We ran HSE06 hybrid DFT on a (010)-oriented surface of orthorhombic TiMo3 [Cmmm] (11.2 Å thick) (remark: doubtful: it includes the strain energy of another functional's geometry) and found that its surface energy γ is 2.88 J/m2.
We ran EAM (force field) on the (100) surface of W2CoPt [I4/mmm] (7.5 Å film) and found that its surface energy γ is 2.45 J/m2.
We ran HSE06 hybrid DFT on a (110)-oriented surface of monoclinic Ta4W3Mo4 [C2/m] (4.4 Å thick) (remark: doubtful: it includes the strain energy of another functional's geometry) and found that its surface energy γ is 3.22 J/m2.
We ran DFT (PBEsol) on a (001)-oriented surface of tetragonal WRh2 [I41/amd] (5.7 Å thick) and found that its surface energy γ is 3.66 J/m2.
When a (100)-oriented surface of tetragonal Hf2RuSi2 [P4/mbm] (12.5 Å thick) is calculated with HSE12s (remark: doubtful: it includes the strain energy of another functional's geometry), the surface energy γ is 2.57 J/m2.
When a (110)-oriented surface of tetragonal ordered W0.5Mo0.5Si [P4mm] (6.7 Å thick) is calculated with MS-PBEl (remark: doubtful: it includes the strain energy of another functional's geometry), the surface energy γ is 2.33 J/m2.
We ran LAK on a (110)-oriented surface of perite (PbBiO2Cl) (15.3 Å thick) (remark: doubtful: it includes the strain energy of another functional's geometry) and found that its surface energy γ is 0.53 J/m2.
When a (110)-oriented surface of cubic TiVWMn [F-43m] (4.2 Å thick) is calculated with MACE-MPA-0 (machine-learned potential), the surface energy γ is 2.19 J/m2.
When a (10-10)-oriented surface of hexagonal NaICl2 [P63/mmc] (3.8 Å thick) is calculated with DFT (PBEsol), the surface energy γ is 0.08 J/m2.
When a (110)-oriented surface of tetragonal V8Au [I4/mmm] (12.5 Å thick) is calculated with r2SCAN meta-GGA, the surface energy γ is 3.22 J/m2.
We ran HSE06 hybrid DFT on a (010)-oriented surface of monoclinic Ba4Sr2Ca3 [C2/m] (7.0 Å thick) (remark: doubtful: it includes the strain energy of another functional's geometry) and found that its surface energy γ is 0.34 J/m2.
When the (110) surface of Cs5AgBr4 [I4/mmm] (14.5 Å film) is calculated with TM (remark: doubtful: it includes the strain energy of another functional's geometry), the surface energy γ is 0.11 J/m2.
We ran DFT (PBEsol) on a (001)-oriented surface of monoclinic FePSe [P21/c] (7.9 Å thick) and found that its surface energy γ is 0.90 J/m2.
When a (010)-oriented surface of orthorhombic PbCdSnTe3 [Imm2] (12.6 Å thick) is calculated with HSE06 hybrid DFT (remark: doubtful: it includes the strain energy of another functional's geometry), the surface energy γ is 0.12 J/m2.
When a (100)-oriented surface of tetragonal Mn4Co3Ni [I4/mmm] (6.0 Å thick) is calculated with HSE06 hybrid DFT (remark: doubtful: it includes the strain energy of another functional's geometry), the surface energy γ is 1.37 J/m2.
When a (10-10)-oriented surface of trigonal Hf2Pd3In [P-3m1] (8.0 Å thick) is calculated with SevenNet-0 (machine-learned potential), the surface energy γ is 1.15 J/m2.
When a (10-10)-oriented surface of hexagonal BaNi2Si [P63/mmc] (13.9 Å thick) is calculated with DFT (PBEsol), the surface energy γ is 1.41 J/m2.
We ran r²SCAN+rVV10 on the (100) surface of Mg2HfO4 [C2/m] (15.8 Å film) (remark: doubtful: it includes the strain energy of another functional's geometry) and found that its surface energy γ is 0.95 J/m2.
We ran r2SCAN meta-GGA on a (11-20)-oriented surface of rhombohedral ordered In0.5Al0.5Te [R3m] (10.1 Å thick) and found that its surface energy γ is 0.21 J/m2.
When a (100)-oriented surface of tetragonal Cs2IrClBr5 [I4mm] (7.4 Å thick) is calculated with MACE-MPA-0 (machine-learned potential), the surface energy γ is 0.08 J/m2.
When the (10-10) surface of La4AgZn2Al [R-3m] (7.6 Å film) is calculated with r2SCAN meta-GGA, the surface energy γ is 0.97 J/m2.
When a (010)-oriented surface of monoclinic PtPdTe2Se2 [Pc] (6.5 Å thick) is calculated with optPBE-vdW (remark: doubtful: it includes the strain energy of another functional's geometry), the surface energy γ is 0.28 J/m2.
We ran r2SCAN meta-GGA on a (110)-oriented surface of tetragonal V5Cr3 [P4/mmm] (8.2 Å thick) and found that its surface energy γ is 2.94 J/m2.
When a (100)-oriented surface of tetragonal Hf2ZrNbN4 [I-4m2] (9.0 Å thick) is calculated with r2SCAN meta-GGA, the surface energy γ is 1.58 J/m2.